ZrBrCl, Se substituting for Cl in a sheet, 12.5% Se
functional: DFT-PBEsol
remark: doubtful
CBM depth below vacuum: 4.45 eV

Cd₄STe₄Zn in R3m, (11-20)-oriented surface, 8.9 Å film
functional: DFT-PBEsol
CBM depth below vacuum: 3.93 eV

CaHgO₂ in P6₃/mmc, (11-20)-oriented surface, 5.3 Å film
functional: r2SCAN+D3(BJ)-ATM
CBM depth below vacuum: 2.11 eV

Hf₃Se₁₀TiZr, freestanding sheet
functional: r2SCAN+D3(BJ)-ATM
CBM depth below vacuum: 5.33 eV

IScTe, Te-site S in a sheet, 1 in 12
functional: HISS
remark: doubtful
CBM depth below vacuum: 4.01 eV

CuLaSe₃Sr in P2₁/m, (010)-oriented surface, 8.2 Å film
functional: DFT-r2SCAN
CBM depth below vacuum: 2.80 eV

CsO in Cmce, (110) surface, 15.9 Å film
functional: DFT-PBEsol
CBM depth below vacuum: 0.80 eV

BrSbTe in P3m1, freestanding sheet, 1 layer
functional: HSE12
remark: doubtful
CBM depth below vacuum: 4.73 eV

MgS₂SeZn₂ in Imm2, (100)-oriented surface, 11.7 Å film
functional: DFT-HSE06
CBM depth below vacuum: 3.23 eV

HfK₂Li₂Se₄ in C2/m, (010)-oriented surface, 6.0 Å film
functional: DFT-PBEsol
CBM depth below vacuum: 2.71 eV

Cd₂SeTe in Cm, (010)-oriented surface, 4.5 Å film
functional: DFT-HSE06
CBM depth below vacuum: 3.24 eV

iridium(IV) fluoride (IrF₄) in Fdd2, (010)-oriented surface, 11.9 Å film
functional: DFT-PBEsol
CBM depth below vacuum: 7.26 eV

Cs₂Pb₂STe₂ in C2/m, (010)-oriented surface, 13.1 Å film
functional: GAM
CBM depth below vacuum: 2.16 eV

Cl₆Cs₂MnTl in Fm-3m, (110)-oriented surface, 7.5 Å film
functional: r2SCAN+SOC
CBM depth below vacuum: 5.61 eV

FrGaS₂ in C2/c, (001)-oriented surface, 10.9 Å film
functional: DFT-HSE06
CBM depth below vacuum: 2.22 eV

AgScSe₂ in P2₁2₁2₁, (001)-oriented surface, 6.5 Å film
functional: DFT-r2SCAN
CBM depth below vacuum: 4.29 eV

lithium metaplumbate (Li₂PbO₃) in C2/c, (010)-oriented surface, 9.3 Å film
functional: DFT (LDA)
CBM depth below vacuum: 4.48 eV

Cd₃Hg₂S₃Se₂ in C2, (100)-oriented surface, 18.8 Å film
functional: DFT-HSE06
CBM depth below vacuum: 5.02 eV

Na2Li2SrP2 in R-3m, (11-20) surface, 6.6 Å film
functional: rev-vdW-DF2
CBM depth below vacuum: 3.10 eV

Cd₂HgTe₃, thin film exposing the (010) face, about 14 Å thick ({110} on the underlying cubic axes)
functional: DFT-PBEsol
CBM depth below vacuum: 4.24 eV

Cd₃HgTe₄ in P3m1, (11-20)-oriented surface, 6.9 Å film
functional: DFT-HSE06
CBM depth below vacuum: 3.55 eV

CsAgCl2 in P4/nmm, (100) surface, 7.4 Å film
functional: DFT-r2SCAN
CBM depth below vacuum: 2.54 eV

HgKTeTl in F-43m, (110)-oriented surface, 11.3 Å film
functional: DFT-r2SCAN
remark: doubtful: the cells may differ in a second way, such as a distortion that only some of them made, so their differences needn't come from the stated change
CBM depth below vacuum: 2.48 eV

CoPSe in Pbca, (001) surface, 11.1 Å film
functional: DFT-PBEsol
CBM depth below vacuum: 4.61 eV